DFT results

* Zr2CN (space group P4/mmm): PBEsol, quasi-harmonic to first order mean linear thermal expansivity at 300 K calculated with the PBEsol functional 6.0 ×10⁻⁶ K⁻¹, PBEsol mean coefficient of linear thermal expansion (CLTE) between 300 and 1000 K 7.1 ×10⁻⁶ K⁻¹, mode-averaged Grüneisen parameter at 300 K calculated with the PBEsol functional 1.72
* FeIr4Zn3 (space group Im-3m): r2SCAN, from the Fermi surface average unscreened plasma frequency 5.23 eV